Simulation summary

crystal, symmetry, functional, result
orthorhombic GeAsS, Pnna, r²SCAN+rVV10, density of states effective mass of holes 1.8 m0; NV (300 K) 6.1e+19 cm^-3; energy offset between the first and second valence bands 0.00 eV
BaCaCr2O8, P-3m1, r2SCAN, minimum chromium–oxygen bond distance d_min 1.62 angstrom; minimum calcium–oxygen bond distance d_min 2.32 angstrom; minimum barium–oxygen bond distance d_min 2.79 angstrom
L12 trinickel silicide, -, r2SCAN, colour parameter L* 86; CIE a* -2; CIE b* 5; CIELAB chroma 6
tetragonal EuCr2As2, I4/mmm, r2SCAN, DOS(EF) 0.69 per eV per atom
monoclinic EuBiO2(NO3), Cm, r2SCAN, magnetic moment at the Eu site 6.49 μB
rhombohedral BaAg6In12, R-3m, r2SCAN, unscreened plasma frequency 4.88 eV; r.m.s. Fermi speed 7.65 ×10⁵ m/s; bulk resistivity × electron mean free path 16.8 ×10⁻¹⁶ Ω m²; lowest plasma frequency ωp 4.11 eV; highest plasma frequency ωp in any direction 5.22 eV; resistivity–mean free path product along the best axis 15.0 ×10⁻¹⁶ Ω m²
K2WBr2Cl4, I4/m, r²SCAN+U+rVV10, pressure coefficient of the band gap dE_g/dP -50.7 meV/GPa; calculated volume deformation potential of the band gap aV 0.91 eV; calculated dE_g^dir/d ln V 0.91 eV; log-log slope of magnetic moment versus volume 0.06; bulk modulus (K) 18.0 GPa
Ba2PtZrO6, Fm-3m, r2SCAN, formation energy per atom -2.69 eV per atom